crystal  symmetry  functional  volume [Å3/atom]
InSc3O6  R3  SevenNet-l3i5+D3(BJ) (machine-learned potential)  12.1